First-principles data

α-Al2O3 (R-3c), Y on Al's site next to a vacancy of Al, charge 0, spin 1/2, about C1 symmetry, nucleus: Al with 6 O at 1.83 to 1.98 Å, 1.98 Å from the atom with the most spin by DD-PBE0 on HSE06 geometries (remark: a lower, rearranged state exists) -> quadrupole coupling constant CQ(²⁷Al) 5.66 MHz, integrated spin magnetization in the atom's Voronoi volume -0.006 electrons
solid B3N3Cl6 (SMILES ClB1N(Cl)B(Cl)N(Cl)B(Cl)N1Cl), molecular crystal, space group R3, 1 formula unit per primitive cell by PBE0-D4//rev-vdW-DF2 (remark: the same calculation in rev-vdW-DF2 missed its lab check on differences between like compounds; melting and decomposition are ignored) -> base-10 logarithm of the vapor pressure in Pa at 25 °C -0.7, base-10 logarithm of the vapor pressure in Pa at 75 °C 1.6, base-10 logarithm of the vapor pressure in Pa at 125 °C 3.4, base-10 logarithm of the vapor pressure in Pa at 175 °C 4.7, equilibrium sublimation temperature at p = 1 Torr 361 K
Ru2Al3 (I4/mmm), Ni migration by the vacancy mechanism, on Al's site, paired with a vacancy of Al, rich limits set by the pure elements or spontaneous vacancies, ignoring other compounds by RPBE on r2SCAN geometries (remark: the same calculation in r2SCAN missed its lab check; an upper bound; diffusion in real samples may be far faster) -> activation energy of diffusion with equilibrium vacancies, Ru-rich 2.50 eV, activation energy of diffusion with equilibrium vacancies, Al-rich 3.62 eV
reaction Mo(N(CH3)2)4* → Mo(N(CH3)2)3* + N(CH3)2* on Mo(321) precovered with 5.4 CH3 per nm², surface cell area 1.67 nm² by harmonic transition-state theory on rev-vdW-DF2 (remark: this method missed its lab check on clean surfaces' barriers; the layer rearranges into a higher form than its reference, and a lower one may exist; the search may have missed a lower arrangement of the layer; may be too fast, as any rise to the separated fragments isn't counted) -> log10 of the rate constant of the forward reaction in s⁻¹ at 200 °C 11.6, log10 of the rate constant of the forward reaction in s⁻¹ at 300 °C 11.8, log10 of the rate constant of the forward reaction in s⁻¹ at 400 °C 12.0, decadic logarithm of the reactive sticking coefficient at 300 °C in the absence of blocking by the layer 0.0
alpha-quartz SiO2 (P3221), Pb_Si, charge -1, spin 1/2, about C1 symmetry, nucleus: O with 1 Si at 1.58 Å and 1 Pb at 2.13 Å, 2.13 Å from the atom with the most spin by DD-PBE0 on HSE06 geometries (remark: the sign means little, as η is near 1) -> ¹⁷O NQCC 4.22 MHz
2×1-reconstructed Si(100) slab with both atoms of every dimer singly Cl-terminated, C atom (in C13H17HfO; bonded to H, 2 C and Hf; one of 8 alike) of reacted Hf(MeCp)2Me(OMe) (split into C13H17ClHfO (with Cl from the slab, with no bond to the surface) and CH3 (on Si)), adsorbed at an areal density of 0.42/nm² by HSE06 ΔSCF on r2SCAN+rVV10 geometries (remark: its lab check passed, but had no case like this; other products may be lower) -> C 1s core-level binding energy (CLBE, from the surface's pre-adsorption vacuum level, aligned to one measured peak) 289.43 eV
Ga1 N1, W_Ga, charge +1, spin 1, about C3v symmetry, nucleus: Ga with 4 N at 1.93 to 1.98 Å, 3.24 Å from the atom with the most spin, mean of 6 alike by r2SCAN on HSE06 geometries -> ⁶⁹Ga quadrupole coupling constant 13.3 MHz, integrated spin magnetization in the atom's Voronoi volume 0.016 electrons
Al (Fm-3m), S migration by the interstitial mechanism, under 1 bar each of H2S and H2, as if the solution stayed dilute and no compound formed by PBEsol + harmonic transition-state theory on rescaled r2SCAN geometries and vibrations (remark: not checked against measurements; the barrier differs much at the rougher settings that chose the path) -> log10 P (permeability in atoms/m/s, T = 100 °C) -8.9, log10 P (permeability in atoms/m/s, T = 400 °C) 4.0, log10 P (permeability in atoms/m/s, T = 800 °C) 10.1
cyclo-CH2CH2CH2CH2CH2 adsorbed on Ir(100) by rev-vdW-DF2 -> longest C-C bond length in the adsorbate 1.55 angstrom
reconstructed, initially unterminated m-HfO2(001) with S substituting for O (0.9 per nm²), recoil ejection of Hf from the surface, kick along the outward normal to the Hf atom, which has 5 Hf-O and 1 Hf-S bonds to the surface and lies 0.88 Å below the highest atom, 1.06 nm² cell at 0 K, one trajectory after a recoil of 15.38 eV, the departing fragment being the kicked atoms with any ligands that hung on them, less any that have broken away by r2SCAN molecular dynamics (remark: may be off, as the trajectory didn't conserve energy well) -> sum of the atomic-sphere magnetic moments of the departing fragment at 131.11 fs 0.00 μ_B, sum of the atomic-sphere magnetic moments of the departing fragment at 172.74 fs 0.00 μ_B, sum of the atomic-sphere magnetic moments of the departing fragment at 219.7 fs 0.00 μ_B, sum of the atomic-sphere magnetic moments of the departing fragment at 269.36 fs 0.00 μ_B
Ru at the fcc Cu Σ19(331)[1-10] symmetric tilt grain boundary, solute coverage of one atom per 1.11 nm² by DFT-r2SCAN (remark: only its sign was checked against measurements) -> change in ideal work of separation per segregant atom, Rice-Wang thermodynamic model, segregant at its most favourable site on either fracture surface (negative if embrittling) 0.17 eV, ΔW_sep (solute at its lowest-energy fracture-surface site) 0.02 J m-2
dissociation of adsorbed CH3OH into adsorbed CH2OH and H on Ru(0001) with 1.3 preadsorbed Cp ligands per nm², surface cell area 1.59 nm² by harmonic transition-state theory on rev-vdW-DF2 (remark: this method missed its lab check on clean surfaces' barriers) -> log10 of the rate constant of the forward reaction in s⁻¹ at 200 °C 6.2, log10 of the rate constant of the forward reaction in s⁻¹ at 300 °C 7.2, log10 of the rate constant of the forward reaction in s⁻¹ at 400 °C 7.9, log10 of the reverse reaction rate per site in s⁻¹ at unit coverages and 300 °C 4.7
amorphous InGaZnO4 surface carrying 6.9 × 10¹⁴ OH/cm², band of the bend of OH bonded to Ga and In (mixed with the bend of NH bonded to C and Si; the lower in wavenumber of 2 such; one mode per cell) at the reacting site before the step O-H* + O-SiH2(NHtBu)* → (O)2SiH2* + tBuNH2 (earlier: SiH2(NHtBu)2 binds at O-H and loses NHtBu as tBuNH2), cell area 1.2 nm² by DFT-PBEsol (remark: such values missed their lab check in r2SCAN+rVV10; one small patch, and a learned potential made the glass) -> harmonic normal-mode frequency 682 cm^-1
Si substituting for Mo at the tetragonal MoSi2(110)/Ti-terminated TiN(111) coincidence interface, one antisite in an interface area of 0.71 nm², surface-cell ratio 4:9, relative rotation 0.1°, mismatch accommodated in TiN (0.9%, 0.6%) by DFT-PBEsol (remark: not checked against measurements; an idealized interface, with no sites tried inside the TiN) -> segregation energy at the most stable site, relative to a substitutional site in bulk MoSi2 (negative = favorable segregation) -3.46 eV
4-atom Au cluster on the β-Si3N4(10-10) surface with NH2 and NH groups at 4.5 and 4.5 per nm², respectively, lowest-energy structure found, unreacted with the surface by r2SCAN+rVV10 (remark: this method missed its lab check; may include a change of the surface itself) -> binding energy per atom relative to isolated adatoms (positive = bound) 1.35 eV, E_(N−1) + E1 − EN (adsorbed clusters and isolated adatom) 2.01 eV, E_f/atom, referenced to the bulk metal 1.09 eV, average binding energy per atom of the supported cluster, free-atom reference (positive = bound) 2.73 eV, E_2 + E_2 − EN (adsorbed clusters, N the total number of atoms) 0.19 eV
amorphous In-Ga mixed oxide with a molar In-to-Ga ratio of 1:5, H atom (neighbours Ga at 1.59 Å (which has 4 O), Ga at 1.87 Å (4 O); nearest O at 2.28 and 2.57 Å) at an O vacancy holding one H (charge +1; as H on metal; the missing O was bonded to 3 Ga; nearest metals Ga at 1.8 Å, Ga at 2.0 Å, Ga at 2.1 Å, Ga at 3.1 Å and Ga at 3.6 Å) by LAK on r2SCAN geometries (remark: such values missed their lab check, which had only other elements; a learned potential made the glass) -> NQCC C_Q for ²H 0.093 MHz, EFG tensor asymmetry 0.14
bare Ta(110), B atom (in BCl; bonded to Cl, and to 4 Ta of the surface) of reacted BCl3 (split into BCl (on Ta) and 2 × Cl (on Ta)), coverage 0.81 per nm² by PBEsol ΔSCF on r2SCAN+rVV10 geometries (remark: its lab check passed, but had no case like this; other products may be lower) -> B 1s BE (vs. EF, one-point calibration to experiment) 188.52 eV
Sb substituting for Zr in amorphous Cu50Zr50, unweighted average over sites by DFT-r2SCAN (remark: not checked against measurements; a learned potential made the glass; only 1 site gave a value; sites were chosen for an easy hop of the host's atom) -> vacancy binding energy, Eb, with a neighbouring Zr vacancy (positive if attractive) 0.17 eV, vacancy exchange barrier with a neighboring Zr vacancy 0.47 eV
amorphous In-Ga-Zn-O (In:Ga:Zn = 2:1:2), O atom (bonded to 2 Ga and 1 Zn; 2.69 Å from the defect) at an O vacancy holding two H (charge 0; as two H on metals; the missing O was bonded to 1 In, 1 Ga and 1 Zn; nearest metals Ga at 1.7 Å, Zn at 2.1 Å, In at 2.2 Å, Zn at 3.4 Å and Ga at 3.5 Å) by HSE06 on r2SCAN geometries (remark: such values missed their lab check; a learned potential made the glass) -> C_Q(¹⁷O) 3.21 MHz
Si–N bond cleavage in SiF3-N(SiH3)2 (silicon nitride cluster model) via acid hydrolysis with aqueous H3O⁺, plus 6 explicit H2O, etchant conc. 1 M, proceeding associatively by r2SCAN-D4/SMD//B3LYP-D4 (remark: this method missed its lab check; the change with temperature is unreliable; probably too high, as the hydronium must stay beside the bond; ωB97M-V's Si-N barriers are far below those from measured etch rates) -> log10 of the Eyring rate constant per bond (s⁻¹) at 80 °C and 1 M etchant 5.8, log10 of the Eyring rate constant per bond (s⁻¹) at 160 °C and 1 M etchant 5.3
In1 P1, Pt_In, charge +1, spin 1, about Cs symmetry, nucleus: Pt with 4 P at 2.32 to 2.36 Å, part of the defect and with the most spin by r2SCAN on HSE06 geometries (remark: transition-metal guests' couplings missed their lab check; the ground state is unsure; much of the isotropic part may be the PAW potential's error; the orbital term is left out, and may be large; in a test radical the isotropic part was over 25% off the all-electron value) -> ¹⁹⁵Pt isotropic hyperfine constant -401 MHz
the aqueous oxidation of the Ge-Si bond of GeH(OH)2-SiH3 (a cluster model of SiGe) by H2O2 with NH3, 3 further explicit waters, etchant at 1 mol/L, its parts already together, multistep oxidation by ωB97M-V/SMD//B3LYP-D4 (remark: this method missed its lab check) -> electronic energy of the pre-reaction complex with respect to the separated reactants -46.4 kJ mol⁻¹, electronic energy change from the isolated reactants to the first TS (silicon–oxygen bond formation and hydrogen transfer) -12.7 kJ mol⁻¹, ΔE_INT with the bond unbroken vs. separated reactants -37.5 kJ mol⁻¹, electronic energy of the second transition state relative to the separated reactants (Ge-O forms, Ge-Si breaks, O-O breaks and 2 H transfers) -13.1 kJ/mol, electronic energy of the post-reaction complex with respect to the separated reactants -505.1 kJ mol⁻¹
Sc2O3 (amorphous), one N2 molecule, at one cell's bottleneck, in a ring of 4 Sc and 4 O atoms, centred 0.56 Å from the nearest atom of the undisturbed glass, closest contact N to Sc 2.19 Å, at the transition state by r2SCAN+rVV10 (remark: a learned potential made the glass; bonds of the glass change; for the intact gas, which may also react with the glass; a lower path may be missing) -> total Bader charge of the molecule -0.24 e, bond length r of the molecule 1.123 angstrom, largest single-atom displacement of the glass network 2.01 angstrom, strain energy E_strain of the host glass 2.69 eV, residual strain energy after gas removal 0.20 eV
second intermediate in the aqueous cleavage of the Si-N bond of Si(OSiH3)(NH2)2-NHSiH3 (a cluster model of silicon oxynitride) by H3PO4 with H3O⁺, 3 further explicit waters, etchant at 1 mol/L, its parts already together, associative path; at this point: adduct by B3LYP-D4/C-PCM -> Si-N bond distance (bond to the leaving group) 1.767 angstrom
hexagonal La2O3, (Hf_La–Hf_La) defect complex, ground-state structure at each charge state q by DFT-r2SCAN (remark: depends on the cell's size; not checked against measurements) -> lowest principal value of the force dipole tensor at defect charge q = +2, Fermi level at the top of the valence band (positive when it dilates the crystal) -16.3 eV, P2 (principal elastic dipole components ordered P1 ≤ P2 ≤ P3, positive = expansive), q = +2, EF = E_VBM -14.2 eV, P_max(q = +2, EF = E_VBM), largest eigenvalue of the elastic dipole tensor (positive = expansion) 2.6 eV
gas-phase abstraction by CH3 from Ru(cymene)(tmm), giving Ru(cyclo[C(CH(CH2)(CH3))CHCHC(CH3)CHCH])(tmm) and CH4, cymene: p-cymene, tmm: trimethylenemethane by transition-state theory with Eckart tunneling on ωB97M-V//ωB97X-D3(BJ) (remark: not checked against measurements) -> log10 rate constant (cm3 molecule-1 s-1, 100 °C, high-P limit) -20.1, log10 rate constant (cm3 molecule-1 s-1, 200 °C, high-P limit) -18.9, log10 rate constant (cm3 molecule-1 s-1, 300 °C, high-P limit) -18.0, log10 rate constant (cm3 molecule-1 s-1, 400 °C, high-P limit) -17.3
aqueous H2O2 with HF oxidizing the Ge-Ge bond of the germanium model cluster GeH2(GeH3)-GeH3, +3 explicit H2O, [preassociated etchant] = 1 M, one-step oxidation by LC-ωPBE-D3(BJ)/SMD//B3LYP-D4 (remark: this method missed its lab check) -> ΔG‡ relative to separated reactants for 2 Ge-O bonds forming, Ge-Ge bond breaking, O-O bond breaking and 2 H transfers, 25 °C 192.4 kJ mol⁻¹
zinc-blende GaAs (F-43m), Mg on Ga's site next to N on As's site, charge -1, C3v symmetry, local vibrational mode: the highest of 3, 2-fold degenerate by PBEsol at r2SCAN's lattice -> vibrational wavenumber in the harmonic approximation using a cell with 64 sites and a single k point 476 cm^-1
Si2 Ti1 (Fddd), Cr randomly substituted for Ti, defect concentration 36% on the Ti sublattice, 11.9 per 100 sites overall, FM starting configuration, frozen lattice, orientationally averaged by PBEsol + Kubo-Greenwood -> single-spin-channel residual resistivity ρ0 (spin parallel to the initial magnetisation) 310 μΩ cm, spin-down residual resistivity (spin antiparallel to the initial moments) 300 μΩ cm
SiH3SiH2 on NiSi(111) with mixed Ni/Si termination and a dmap precoverage of 1.9 per nm², 1.54 nm² cell, dmap: 1-dimethylamino-2-propoxide by optB88-vdW//rev-vdW-DF2 (remark: the same calculation in rev-vdW-DF2 missed its lab check on clean surfaces; the layer has a lower arrangement that the search missed) -> E_form using SiH4 gas and H2 gas as references -0.90 eV
the reaction Ru(acac)3* → Ru(acac)2* + acac* on Al/Ru-terminated RuAl(110), acac: acetylacetonate by rev-vdW-DF2 (remark: this method missed its lab check) -> energy barrier for the surface reaction from the adsorbed initial state 0.38 eV, saddle-point energy with respect to the gaseous reactant -3.61 eV
gas-phase reaction HfHCl3 + H2 → HfH2Cl2 + HCl by PBE0-D3(BJ)//ωB97X-D3(BJ) (remark: the same calculation in ωB97M-V missed its lab check on transition metals' reaction enthalpies) -> ΔrH(298 K) 198.4 kJ mol⁻¹